{"compound": "W4Cr5", "space_group": "I4/mmm", "system": "neutral interstitial oxygen atom, 27-atom simulation cell, Cr-rich chemical potentials", "method": "DFT-r2SCAN", "remark": "doubtful", "formation energy E_f [eV]": 1.32}
{"compound": "SrSnF6", "space_group": "P312", "system": "neutral interstitial lithium atom, 24-atom supercell, referenced to the pure elements", "method": "SG4", "formation energy E_f [eV]": -1.20}
{"compound": "LuNbN2", "space_group": "P6_3/mmc", "system": "neutral niobium vacancy, 32-atom supercell, referenced to the pure elements", "method": "mBEEF", "formation energy E_f [eV]": 4.72}
{"compound": "Ca3Mg7Zn2", "space_group": "C2/m", "system": "neutral interstitial hydrogen atom, 36-atom supercell, referenced to the pure elements", "method": "DFT-HSE06", "remark": "doubtful: it includes the strain energy of another functional's geometry", "formation energy E_f [eV]": -0.25}
{"compound": "Zr3C2S", "space_group": "P6_3/mmc", "system": "neutral zirconium vacancy (3-fold site), 48-atom supercell, referenced to the pure elements", "method": "SevenNet-0 (machine-learned potential)", "formation energy E_f [eV]": 4.21}
{"compound": "ordered Hg0.5Zn0.5Se0.5Te0.5", "space_group": "P1", "system": "neutral selenium vacancy (next to 2 Hg and 2 Zn), 32-atom supercell, referenced to the pure elements", "method": "DFT-HSE06", "remark": "doubtful: it includes the strain energy of another functional's geometry", "formation energy E_f [eV]": 2.29}
{"compound": "ordered Mg2Sn0.5Si0.5O4", "space_group": "P3m1", "system": "neutral tin interstitial, 42-atom supercell, referenced to the pure elements", "method": "DFT-HSE06", "formation energy E_f [eV]": 3.74}
{"compound": "ordered Si0.5Ge0.3125Sn0.1875", "space_group": "P1", "system": "neutral silicon vacancy (site 3 of 8), 32-atom supercell, referenced to the pure elements", "method": "BEEF-vdW", "remark": "doubtful: it includes the strain energy of another functional's geometry", "formation energy E_f [eV]": 0.44}